Formula  Symmetry  System  Method  Remark  Result
CH<sub>3</sub>C(O)NCH<sub>2</sub>(ads) on Ru(0001)  -  -  detailed balance with unit sticking on r²SCAN+rVV10//rev-vdW-DF2  the same calculation in rev-vdW-DF2 missed its lab check on binding energies  log10 of the desorption rate constant in s⁻¹ (200 °C) -15.0; log10 of the desorption rate constant in s⁻¹ (300 °C) -9.1; log10 of the desorption rate constant in s⁻¹ (400 °C) -4.9
single O vacancy in the near-interface region of an amorphous Al<sub>2</sub>O<sub>3</sub>/(-201)-oriented β-Ga<sub>2</sub>O<sub>3</sub> structure  -  1.1 Å into the β-Ga2O3 from interface 1, total charge +2, reaction: H in the O vacancy + H on a nearby anion → the vacancy + H2  HISS  one path at one site in one model; not checked against measurements  reverse barrier 0.28 eV
Rh (rhodium)  Fm-3m, #225  suspended (100)-oriented film, 0.38 nm in thickness,, 2 monolayers, 300 K, transport along [001]  RPBE on rescaled r²SCAN geometries  not checked against measurements; functionals differ widely on its moments  ballistic conductance per width 11.1 G₀/nm; ballistic conductance per cross-sectional area 2.23 ×10¹⁵ S/m²; ratio to the bulk's ballistic conductance per area 0.960; ratio to the bulk's conductivity (at the same constant relaxation time) 0.647; share of the ballistic conductance in the majority spin channel 41 %
HfO<sub>2</sub> (hafnium oxide)  Pca2<sub>1</sub>, #29  As<sub>i</sub> defect, using elemental reference phases for the atomic chemical potentials  r²SCAN with HSE06 band edges  a lower state may be missing; not converged with the cell's size; not checked against measurements  formation energy with Fermi level in mid gap 7.22 eV; most stable charge with Fermi level in mid gap 3 e
In-Ga-Zn oxide (amorphous, 1:3:6 metal atomic ratio)  -  Zn atom (neighbours O at 1.91, 1.92, 2.06 and 2.29 Å; nearest metal Ga at 2.95 Å; 4.7 Å from the defect) at an O vacancy (charge +1; the missing O was bonded to 1 Ga and 3 Zn; nearest metals Ga at 1.8 Å, Zn at 1.9 Å, Zn at 2.3 Å, Zn at 2.7 Å and Zn at 3.0 Å)  HSE06 on r²SCAN geometries  not checked against measurements; a learned potential made the glass; the isotropic part lacks core polarization; this form is never the stable one in HSE06  isotropic ⁶⁷Zn hyperfine coupling 13.0 MHz; principal ⁶⁷Zn hyperfine value (smallest in size) 12.5 MHz; principal ⁶⁷Zn hyperfine value (middle in size) 12.6 MHz; principal ⁶⁷Zn hyperfine value (largest in size) 13.7 MHz
amorphous Ga-Zn mixed oxide with a molar Ga-to-Zn ratio of 5:1  -  Ga atom (bonded to 5 O; 3.84 Å from the defect) at an O vacancy holding two H (charge +2; as one H on metal and a hydroxyl; the missing O was bonded to 2 Ga and 2 Zn; nearest metals Ga at 1.8 Å, Zn at 2.2 Å, Ga at 2.3 Å, Zn at 2.5 Å and Ga at 3.2 Å)  r²SCAN  such values missed their lab check; a learned potential made the glass  quadrupole coupling C_Q of ⁷¹Ga -24.4 MHz; field-gradient asymmetry η 0.89
gas-phase EI fragmentation pathway RhH(CO) + e⁻ → [RhH]⁺ + CO + 2e⁻  -  -  B2GP-PLYP-D3(BJ)//ωB97X-D3(BJ)  not checked against measurements  thermochemical threshold energy at 0 K 10.79 eV
amorphous InGaZnO4 of low density (5.53 g/cm³)  -  O atom (bonded to 1 In, 1 Ga and 2 Zn; 3.24 Å from the defect) at interstitial H (charge +1; as a hydroxyl; nearest metals Zn at 2.5 Å, Ga at 2.7 Å, In at 2.8 Å, Zn at 2.9 Å and Zn at 3.0 Å)  LAK on r²SCAN geometries  such values missed their lab check; a learned potential made the glass  quadrupole coupling C_Q of ¹⁷O 2.86 MHz
the gas-phase protolysis IrCp(CO)2 + HCl → IrCl(CO)2 + CpH  -  -  r²SCAN-D4//ωB97X-D3(BJ)  the same calculation in ωB97M-V missed its lab check on activation energies; a lower saddle may exist  activation enthalpy at 298 K (from separated reactants, singlet path) 110.9 kJ/mol
La:Hf<sub>0.5</sub>Zr<sub>0.5</sub>O<sub>2</sub> in the antipolar Pbca phase, 6.25 cation% La, with compensating V_O on 1.56% of O sites  -  coherent with the (111) plane of the polar phase at 0% biaxial strain, in its own most stable orientation, one SQS supercell (Hf<sub>15</sub>Zr<sub>15</sub>La<sub>2</sub>O<sub>63</sub>)  HSE06 on r²SCAN+rVV10 geometries  not checked against measurements  energy relative to the polar Pca21 film -3.4 meV per formula unit
B-tantalum pentoxide  C2/c, #15  Ru<sub>Ta</sub> defect  DD-RSH-CAM  -  distance from the Ru atom to its nearest neighbour, O (charge -1) 1.80 Å; displacement of the Ru atom from the lattice site (charge -1) 0.13 Å; distance from the Ru atom to its nearest neighbour, O (charge -2) 1.95 Å; displacement of the Ru atom from the lattice site (charge -2) 0.19 Å; distance from the Ru atom to its nearest neighbour, O (charge -3) 1.98 Å; displacement of the Ru atom from the lattice site (charge -3) 0.25 Å
pristine Si<sub>0.5</sub>Ge<sub>0.5</sub>(100) in the p(2×2) asymmetric-dimer configuration  -  recoil ejection of Ge from the surface, kick 25° from the outward normal at a random open azimuth to the Ge atom, which has 2 Ge-Ge and 1 Ge-Si bonds to the surface and is outermost, 1.22 nm² cell at 0 K, one trajectory after a recoil of 6.7 eV  r²SCAN molecular dynamics  -  force pulling the Ge back (at 13.9 fs) 2.47 eV/Å; force pulling the Ge back (at 28.49 fs) 3.10 eV/Å; force pulling the Ge back (at 49.69 fs) 2.28 eV/Å; force pulling the Ge back (at 76.74 fs) 1.29 eV/Å; force pulling the Ge back (at 108.53 fs) 0.75 eV/Å; force pulling the Ge back (at 160.21 fs) 0.34 eV/Å
monoclinic (P21/c) Hf<sub>0.5</sub>Zr<sub>0.5</sub>O<sub>2</sub> with Y on 12.5% and Ge on 6.25% of cation sites and compensating vacancies on 3.12% of O sites  -  cell and ions relaxed to zero stress, single Hf<sub>13</sub>Zr<sub>13</sub>Y<sub>4</sub>Ge<sub>2</sub>O<sub>62</sub> SQS cell  r²SCAN+rVV10  -  effective coordination number of Ge 5.3; mean bond length of Ge 1.893 Å; effective coordination number of O 3.2; mean bond length of O 2.114 Å
silicon (100) surface, initially bare with p(2×2) buckled dimers, after adsorption of 6.8 × 10¹⁴ HBr molecules/cm²  -  removal of one surface atom as SiHBr2(g), in-plane supercell area: 1.18 nm2  r²SCAN+rVV10  not checked against measurements; a rebuilt layer, which a real surface needn't reach; an upper bound  removal energy (at the easiest site found, with any ligands taken from the surface) 2.95 eV
gaseous SbI3  -  name: antimony triiodide  ωB97X-D3(BJ)  -  harmonic wavenumber (mode 1 of 6 in ascending order) 58 cm-1; harmonic wavenumber (mode 2 of 6 in ascending order) 60 cm-1; harmonic wavenumber (mode 3 of 6 in ascending order) 81 cm-1; harmonic wavenumber (mode 4 of 6 in ascending order) 223 cm-1; harmonic wavenumber (mode 5 of 6 in ascending order) 224 cm-1; harmonic wavenumber (mode 6 of 6 in ascending order) 224 cm-1
OH⁻ formation from Be(OH)<sub>2</sub> by gas-phase DEA with loss of neutral Be(OH)  -  -  CCSD(T)//ωB97X-D3(BJ)  not checked against measurements  thermochemical threshold energy at 0 K 4.20 eV
the aqueous cleavage of the Si-N bond of Si(OPO(OH)2)(OH)2-NHSiH3 (a cluster model of nitride in phosphoric acid) by HF  -  3 further explicit waters, etchant at 1 mol/L, associative path  PBE0-D3(BJ)/SMD//B3LYP-D4  this method missed its lab check  Gibbs energy of the reactant complex relative to the separated reactants (25 °C) -21.2 kJ/mol; Gibbs energy of the first transition state relative to the separated reactants (Si-F forms, 25 °C) 11.3 kJ/mol; Gibbs energy of the intermediate relative to the separated reactants (adduct, 25 °C) -39.0 kJ/mol; Gibbs energy of the second transition state relative to the separated reactants (Si-N breaks, 25 °C) -22.7 kJ/mol; Gibbs energy of the product complex relative to the separated reactants (25 °C) -78.0 kJ/mol
InSb (indium antimonide)  F-43m, #216  He interstitial at the (111) intrinsic stacking fault, net charge 0, measured from its minimum-energy position in the bulk  PBEsol on rescaled r²SCAN geometries (VASP)  not checked against measurements  site energy (2.0 Å from the fault's middle towards the anion face, beside 3 In and 3 Sb) -0.101 eV
Ga-on-Hf substitutional defect near the amorphous HfO<sub>2</sub>/amorphous InGaZn<sub>4</sub>O<sub>7</sub> heterointerface  -  3.8 Å from interface 1 in a-HfO<sub>2</sub>, coordinated by 7 O  HSE  one site in one model; a metastable level; includes a wider rearrangement of the stack; not converged with the cell's size; its depth differs with its charge; this method missed its lab check; includes rebonding  vertical level above valence band of amorphous InGaZn4O7 (charge 0 to -1) 2.95 eV; relaxation energy after the vertical transition (charge 0 to -1) 1.75 eV; mass-weighted displacement ΔQ between the charge states (0/-1) 16.7 amu^½ Å
LaBr⁻(g) → La⁻(g) + Br(g)  -  -  ωB97M-V//ωB97X-D3(BJ)  not checked against measurements; includes a large, rough spin-orbit shift; an atom's spin-orbit lowering may be too small  dissociation energy at 0 K 5.10 eV
amorphous Ga-Zn mixed oxide with a molar Ga-to-Zn ratio of 1:2  -  11 non-hydroxyl O atoms (those within 4 Å of the defect) at interstitial H (charge -1; as a hydroxyl; nearest metals Ga at 2.3 Å, Zn at 2.4 Å, Ga at 2.7 Å, Ga at 2.8 Å and Zn at 2.9 Å)  r²SCAN  not checked against measurements; a learned potential made the glass; metals trap two of the electrons, and in HSE06 such forms are almost never as stable as charge +1; without the cell's charged background, about 0.2 eV higher per unit of positive charge  mean initial-state O 1s binding-energy shift (relative to the same atoms without the defect) -0.17 eV
surface reaction CH<sub>2</sub>CCHCCH_ads → CHCCHCCH_ads + H_ads on single-crystal Mo(110)  -  -  harmonic transition-state theory on rev-vdW-DF2  this method missed its lab check on barriers  log10 of the forward rate constant in s⁻¹ (200 °C) 11.8; log10 of the forward rate constant in s⁻¹ (300 °C) 12.1; log10 of the forward rate constant in s⁻¹ (400 °C) 12.3; log10 of the backward rate constant in s⁻¹ (300 °C, per site at unit coverages) 5.1; log10 of the reaction probability per collision from the gas (300 °C) 0.0
the reaction SiHCl2* → SiCl2* + H* on Si-terminated Mo5Si3(110)  -  -  RPBE//rev-vdW-DF2  -  activation barrier from the adsorbed reactant 0.75 eV
RhSi (rhodium silicide)  Pnma, #62  exchange of a host Rh atom with a neighboring Rh vacancy, jump vector (-0.5, 0, -0.1) in fractional coordinates, jump length 2.84 Å  PBEsol + a wind-force scattering model  the same calculation in r2SCAN missed its lab check; may be far off, as the crystal has few carriers; the calculated sign isn't robust; its sign is often wrong in transition metals  electron-wind coefficient K, the wind's effective charge times the resistivity (negative if pushed along the electron flow) (current along the jump) -13 μΩ cm
the reaction CH3CH2OH* + Cl* → CH3CH2O* + HCl* on Cu(111)  -  -  optB88-vdW//rev-vdW-DF2  the same calculation in rev-vdW-DF2 missed its lab check; a lower minimum lies just before the saddle  activation barrier from the separately adsorbed reactants 1.05 eV
clean (100) surface of MgO  -  ligand transfer O* + CCl4 → O-CCl3* + Cl*, which hands Cl to a top Mg atom (originally bonded to 5 O), in-plane supercell area: 1.41 nm2  r²SCAN+rVV10  the ligand ends on another atom  zero-point correction to the reaction energy (from the separated reactants to the product) 0.04 eV
bare NiAl(110) vs. a-SiO<sub>2</sub>, σ(OH) = 4.1 nm⁻²  -  initial uptake of HfCl4 after the inhibitor aniline (100 Pa; a full layer wherever it stays), under 10 Pa of precursor  transition-state theory on rev-vdW-DF2//r²SCAN+rVV10 (no better than guessing on published processes)  this method missed its lab check on sticking probabilities; first steps on ideal surfaces, not a film's selectivity; one patch of a glass that a learned potential made; the limits are for a further step that takes 1 s or no time; the slab has a lower form; this approach missed its lab check on selectivity; uptake on NiAl(110) may be too high  lower limit of log10 of the uptake rate on NiAl(110) over that on SiO2 (150 °C) -23.1; lower limit of log10 of the uptake rate on NiAl(110) over that on SiO2 (250 °C) -7.3; lower limit of log10 of the uptake rate on NiAl(110) over that on SiO2 (350 °C) -8.1; upper limit of log10 of the uptake rate on NiAl(110) over that on SiO2 (150 °C) -16.6; upper limit of log10 of the uptake rate on NiAl(110) over that on SiO2 (250 °C) 0.4; upper limit of log10 of the uptake rate on NiAl(110) over that on SiO2 (350 °C) 1.0
gas-phase dissociative ionization e⁻ + AgCp → Ag + Cp⁺ + 2 e⁻  -  -  ωB97M-V//ωB97X-D3(BJ)  not checked against measurements  thermochemical threshold energy at 0 K 9.88 eV
TiN(111) bearing a full monolayer of O on the next N sites, one third of them capped with H, vs. amorphous SiO<sub>2</sub> at 4.1 OH/nm²  -  initial uptake of bis(cyclopentadienyl)dimethylhafnium with no inhibitor, under 10 Pa of precursor  transition-state theory on optB88-vdW//r²SCAN+rVV10 (no better than guessing on published processes)  r2SCAN+rVV10 missed its lab check on sticking probabilities; first steps on ideal surfaces, not a film's selectivity; one patch of a glass that a learned potential made; the slab has a lower form; this approach missed its lab check on selectivity; uptake on oxidised TiN may be too high  log10 of the uptake rate on oxidised TiN over that on SiO2 (150 °C) -1.7; log10 of the uptake rate on oxidised TiN over that on SiO2 (250 °C) -2.4; log10 of the uptake rate on oxidised TiN over that on SiO2 (350 °C) -2.8
amorphous In-Zn mixed oxide with a molar In-to-Zn ratio of 2:1  -  O atom (bonded to 4 In; 2.73 Å from the defect) at interstitial H (charge +1; as a hydroxyl; nearest metals Zn at 2.3 Å, In at 2.6 Å, In at 2.6 Å, Zn at 2.6 Å and In at 2.9 Å)  r²SCAN  not checked against measurements; a learned potential made the glass; without the cell's charged background, about 0.2 eV higher per unit of positive charge; with the core hole its sign may differ  initial-state O 1s binding-energy shift (relative to its element's mean in the defect-free film) 0.31 eV; initial-state O 1s binding-energy shift (relative to the same atom without the defect) -0.07 eV
perovskite-phase NaTaO<sub>3</sub>  -  epitaxial (001) film, in-plane biaxial strain of -2%, orthorhombic Pnma, pseudocubic cell with a ≤ b  r²SCAN+rVV10  not checked against measurements; from finite fields, so perhaps 2-3% low  optical permittivity along a 4.73; optical permittivity along b 4.73; optical permittivity along c 4.74
Ti-for-Al substitution at the (112)[1-10] symmetric tilt grain boundary in the θ phase CuAl<sub>2</sub>  -  X_Al substitutional at the GB, distance to GB plane 2.8 Å, one X atom per 0.83 nm²  r²SCAN  not checked against measurements  segregation energy from a substitutional site in bulk CuAl2 (negative if bound) -0.27 eV